Simulation summary

TiNbZn6 (P4/mmm, no. 123) by GAM => energy of formation -0.11 eV/atom
Si3Se4 (Pbam, no. 55), uniaxial strain ε = -0.8% along [010] by GGA-PBEsol => volume 20.3 Å³/atom
CaAl4 (I4/mmm, no. 139) by DFT-LDA => energy of formation -0.21 eV/atom
Hg2Zn2Se3Te (Cm), -1.2% biaxial strain in the (001) plane by Stillinger-Weber (force field) => volume 26.4 Å³/atom
NaCaBN2 (I-4m2, no. 119) by PBE0 => calculated band gap 3.72 eV
ZrAlZn (I4mm, no. 107) by HSE06 hybrid DFT => elastic constant C13 76.76 GPa, elastic constant C33 135.9 GPa, elastic constant C44 86.15 GPa, Poisson's ratio (Hill average) 0.325, longitudinal speed of sound in a polycrystal 5.147 km/s, transverse speed of sound in a polycrystal 2.623 km/s
CdBi2Te2Se2 (C2), on the lattice of CdIn2Te2Se2 by mBJ => calculated band gap 0.75 eV
Sn2ZrF8 (C2/m) by DD-r²SCANH+SOC => calculated band gap 6.64 eV
LuPt (Cmcm, no. 63), with the lattice vectors of YPt by r2SCAN meta-GGA => lowest optical phonon at the zone centre (negative if imaginary) 71.61 cm⁻¹, electron-phonon coupling constant λ 0.366, electrons' mean free path at 300 K 8.117 nm
Fe2Zn2OSe3 (C222, no. 21) by HISS => largest spin moment on one atom 3.590 μB
Pt2CdZn (Pmmm) by HSEsol+SOC => calculated band gap 0.00 eV
LiTa2NbO8 (C2, no. 5) by GGA-PBEsol (remark: doubtful: the cell isn't fully relaxed) => longitudinal speed of sound in a polycrystal 5.205 km/s, transverse speed of sound in a polycrystal 2.952 km/s, elastic Debye temperature 433.9 K
CuRh3Al4 (Pmmm) by SevenNet-l3i5 (machine-learned potential) => volume 13.5 Å³/atom
Pb2Sn2S3Te (Cm, no. 8) by vdW-DF2 => volume 31.9 Å³/atom
GaAlSe3 (Cc) by r2SCAN meta-GGA => energy of formation -0.85 eV/atom
Mo2RuIr5Al4 (I4/mmm, no. 139), uniaxial strain ε = -0.8% along [100] by optB88-vdW => calculated band gap 0.00 eV